Crystal	Space group	Case	Method	Remark	Result
Nd8O9Se3	P21/m	-	DFT-HSE06	4f levels left out	computed band gap 3.56 eV
ScTaW₂C₄	R3̄m, #166	-	DFT-r2SCAN	-	shear modulus 218 GPa; Young's modulus 529 GPa
SnGe₄	I4₁/a, #88	-	DFT-r2SCAN	-	volume 25.2 Å³/atom
cadmium phosphite	R3̄, #148	-	DFT-r2SCAN	-	shear modulus 24 GPa; Young's modulus 65 GPa
LaCo₉Ge₄	I4/mcm, #140	-	DFT-r2SCAN	-	net magnetic moment 0.95 μB/atom
Ni7GaO12	R3	-	DFT-r2SCAN	-	volume 9.0 Å³/atom
HfTiN₂	P6₃/mmc, #194	(101̄1) surface	DFT-r2SCAN	-	surface energy 2.17 J/m2
BaAu₄In₄	P4₂/nmc, #137	(110) surface	DFT-r2SCAN	-	work function 4.34 eV
LiIn₂SbTe₂	I4̄m2, #119	-	DFT-HSE06	-	computed least direct gap 1.14 eV; computed band gap with spin-orbit coupling 0.88 eV
CdBeSe₂	I4̄2d, #122	-	a search for surface states (r²SCAN+rVV10)	may differ on a face or cut of like energy	computed semilocal surface band gap 2.32 eV
Sc5Hf2Ta3Os10	I4/mmm	(105) surface	DFT-PBEsol	-	surface energy 3.10 J/m2
LiNi6In13	I-4m2	-	DFT-r2SCAN	-	computed band gap 0.00 eV
Ca₄PbO₅	I4, #79	-	DFT-HSE06	-	volume 14.7 Å³/atom
CuPo	P6₃mc, #186	-	r²SCAN+rVV10	-	bulk modulus 54 GPa
Mg₄Sn₂Te₃I₆	P3̄m1, #164	-	G0W0@r²SCAN (with r²SCAN's spin-orbit coupling added)	-	computed least direct gap by G0W0 with spin-orbit coupling 1.28 eV; computed excess of the least direct gap over the band gap by G0W0 with spin-orbit coupling 0.49 eV
MoAlSi	P3₂12, #153	(112̄0) surface	DFT-r2SCAN	-	surface energy 2.26 J/m2
NiMn2TiO6	R-3	-	r²SCAN+U	-	volume 10.2 Å³/atom
NaSbTe₂	P3̄m1, #164	(011̄3) surface	r²SCAN+rVV10	-	surface energy 0.41 J/m2
GaAlF6	R-3	-	DFT-r2SCAN	-	formation energy -3.38 eV/atom
Pb₇LaGdTh₇Cl₄₈	P1, #1	-	r²SCAN+rVV10	-	volume 31.0 Å³/atom
Mo₄SeS₇	P6₃mc, #186	-	the study of doping limits (r²SCAN+rVV10, against HSE06's band edges)	-	p-type doping limit above the valence-band top -1.26 eV; n-type doping limit below the conduction-band bottom -0.98 eV
Mg5Ga2O8	Immm	-	DFT-HSE06	-	computed band gap 4.89 eV
Ca12Ga8Al3SbSi12N36	P1	-	DFT-r2SCAN	-	net magnetic moment 0.00 μB/atom
Ti₂BeZn	Fm3̄m, #225	-	DFT-r2SCAN	-	density 5.04 g/cm³; energy above competing phases 74 meV/atom; cohesive energy 3.81 eV/atom; states at Fermi level 0.24 per eV per atom